{"formula": "Mg₇CdO₈", "sg": "P2/m, no. 10", "case": "with the lattice vectors of Mg₇ZnO₈", "xc": "DFT (PBE)", "electron effective mass [mₑ]": 0.37}
{"formula": "CdAlS₂Cl", "sg": "P2/m, no. 10", "case": "under an applied pressure of 4.5 GPa", "xc": "r2SCAN+D3(BJ)", "electron effective mass [mₑ]": 0.33}
{"formula": "Al3PAs2", "sg": "P3m1", "xc": "DFT (PBEsol)", "electron effective mass [mₑ]": 0.31}
{"formula": "germanium oxide (GeO₂)", "sg": "C222₁, no. 20", "case": "biaxially strained by +2% in the (001) plane", "xc": "DFT (PBEsol)", "electron effective mass [mₑ]": 0.49}
{"formula": "KLaTi₂O₆", "sg": "P4/mmm, no. 123", "xc": "DFT (PBE)", "remark": "doubtful", "electron effective mass [mₑ]": 0.64}
{"formula": "CdZnS₂", "sg": "P6₃mc, no. 186", "case": "biaxially strained by +1% in the (101̄0) plane", "xc": "DFT (LDA)", "electron effective mass [mₑ]": 0.14}
{"formula": "gallium(II) sulfide (GaS)", "sg": "R3m, no. 160", "case": "+2.4% [0001] uniaxial strain", "xc": "DFT (PBE)", "electron effective mass [mₑ]": 0.46}
{"formula": "AgGaAsCl", "sg": "I2₁2₁2₁, no. 24", "xc": "DFT (PBE)", "electron effective mass [mₑ]": 0.10}